First-principles data

* MgZn2S2Se (I-4m2): PET-OMat-S (machine-learned potential) compression modulus 59 GPa